Measurements on LaCl3 (P63/m) find a formation enthalpy of -1072.2 kJ/mol (298 K). DFT-r2SCAN predicts that hexagonal LaCl3 in P63/m has a heat of formation of -2.79 eV per atom.
r²SCAN+rVV10 gives a sheet of MnBi2Te4 (two layers, parallel, Te over Bi) a magnetic moment per atom of 0.71 μ_B/atom.
PBE+D3(BJ) predicts that a 2D slab of NbSe$_2$ (two layers, turned 180°, Se over a hollow) has a work function of 5.56 eV.
r²SCAN+rVV10 predicts that a 2D slab of WS$_2$ (two layers, turned 180°, S over S) has a bilayer E$_{bind}$ per unit area of 0.225 J m⁻².
DFT-PBEsol predicts that monoclinic AlGaAs$_2$ in Cm, No. 8 has an electron effective mass m* of 0.07 m0.
As measured, SnSe2 (trigonal, P-3m1) has a density of 6.01 g/cm³. DFT-PBEsol predicts that tetragonal SnSe$_2$ in I$\bar{4}$2d, No. 122 has a unit-cell edge length a of 5.795 Å, a unit-cell edge length c of 10.77 Å, a density of 5.080 g/cc, an average nearest-neighbor distance of 2.552 Å and a Sn–neighbour distance averaged over the 4 closest atoms of 2.552 Å.
DFT-PBEsol gives tetragonal AgNaCl$_2$ in P4/nmm, No. 129 (4 + 4 superlattice) a directionally averaged hole effective mass (harmonic mean) of 0.763 m0.
PBE+D3(BJ) predicts that a sheet of Bi2SSe2 (two layers, parallel, Se over S) has an electron affinity (EA) of 5.05 eV.
DFT-PBE predicts that tetragonal Al$_2$Ni$_2$RuCuTi$_2$ in P4mm, No. 99 (1 + 1 superlattice) has a density of 6.606 g/cc, an average nearest-neighbor distance of 2.573 Å, a unit-cell edge length a of 3.010 Å, a unit-cell edge length c of 11.98 Å, a Ru–neighbour distance averaged over the 14 closest atoms of 2.767 Å and a Cu–neighbour distance averaged over the 14 closest atoms of 2.809 Å.
PBE+D3 gives a 2D slab of GaInTe$_2$ (two layers, turned 180°, Te over Te) (remark: doubtful) an ionization potential of 5.20 eV.
DFT (LDA) predicts that Janus SnSSe in P3m1 (remark: doubtful: it includes the strain energy of another functional's geometry) has a heat of formation of -0.40 eV per atom.
PBE+D3(BJ) gives a 2D slab of ScSbTe$_3$ (remark: doubtful) an electron affinity (EA) of 3.39 eV.
GW (G0W0 from PBE) predicts that NaAgSe in P4/nmm (1 + 1 superlattice) has a calculated electronic band gap of 0.91 eV.
DFT-PBE gives monoclinic GaAlNP in Pm, No. 6 (1 + 1 superlattice) a heat of formation of -0.41 eV per atom.
DFT-PBEsol predicts that TiGeO4 in Pmma (2 + 2 superlattice) has a density of 4.637 g/cc, an average nearest-neighbor distance of 1.901 Å, a unit-cell edge length a of 3.745 Å, a b of 3.692 Å, a unit-cell edge length c of 9.556 Å and a Ge–neighbour distance averaged over the 6 closest atoms of 1.899 Å.
SCAN gives orthorhombic Al$_4$NiRhRuCu in Pmm2, No. 25 (1 + 1 superlattice) (remark: doubtful: it includes the strain energy of another functional's geometry) a heat of formation of -0.84 eV per atom.
SevenNet-0 (machine-learned potential) gives Sc2AlGaN4 in P4/mmm (2 + 2 superlattice) a heat of formation of -1.24 eV per atom.
DFT-PBEsol gives TiCrNi2Sb2 in R3m a magnetic moment per atom of 0.65 μ_B/atom.
When Ni (Fm-3m) is measured, the saturation moment per atom is 0.6 μB (bulk). RPBE gives Ni in Fm-3m a magnetic moment per atom of 0.65 μ_B/atom.
PBE+U gives tetragonal CuSrBaO$_2$Te in P4mm, No. 99 (1 + 1 superlattice) a calculated electronic band gap of 0.00 eV.
DFT-PBEsol predicts that tetragonal Al$_4$Ba in I4/mmm, No. 139 has an electronic DOS in a window of about ±0.4 eV centered on the Fermi energy of 0.290 states/eV per atom.
DFT-HSE06 predicts that a 2D slab of MoS$_2$ (two layers, parallel, S over a hollow) has a calculated minimum direct band gap of 2.319 eV.
DFT-PBE gives trigonal Cu$_2$Au in P$\bar{3}$m1, No. 164 an electronic DOS in a window of about ±0.4 eV centered on the Fermi energy of 0.284 states/eV per atom.
DFT-PBE gives monoclinic Zn$_6$SSe$_5$ in Cm, No. 8 an electron effective mass m* of 0.10 m0.
DFT-PBEsol predicts that AuCuSn2 in Pmma has a cell volume per atom of 20.5 Å^3/atom.
DFT-PBE gives Y3Si2F in P-4m2 an electronic DOS in a window of about ±0.4 eV centered on the Fermi energy of 0.671 states/eV per atom.
PET-MAD-S 1.6 (machine-learned potential) gives trigonal GaAlY$_2$N$_4$ in P3m1, No. 156 (1 + 1 superlattice) a heat of formation of -1.23 eV per atom.
PBE+D3(BJ) predicts that a sheet of InGaSe2 (two layers, parallel, Se over Se) (remark: doubtful) has an electron affinity (EA) of 4.63 eV.
SevenNet-0+D3(BJ) (machine-learned potential) gives orthorhombic Hf$_2$LaKO$_6$ in Pmm2, No. 25 a Debye temperature (elastic) of 453.8 K.
DFT-PBEsol gives In6PNAs4 in Pmm2 (1 + 1 superlattice) a cell volume per atom of 25.2 Å^3/atom.
DFT-PBE predicts that cubic Ru$_3$ScC in Pm$\bar{3}$m, No. 221 has a heat of formation of -0.30 eV per atom.
DFT (LDA) predicts that Cu2TaNbO6 in R-3 (superlattice with 1/1 periodicity) has a cell volume per atom of 10.7 Å^3/atom.